First-principles data

Compound, Symmetry, Case, Functional, Result
NbSiC2, "P3m1, no. 156", (0001) in-plane biaxial strain of -2.4%, GGA-PBE, N(E) within ~0.2 eV of EF 0.285 states/eV per atom; strain-induced change in total energy 17.03 meV per atom; mean biaxial stress (tension positive) -9.275 GPa
Fe3NiB2, "Fmm2, no. 42", -, GGA-PBE, N(E) within ~0.2 eV of EF 0.702 states/eV per atom; spin polarisation near the Fermi level -15.09 %; largest local magnetic moment (spin contribution) 2.022 μB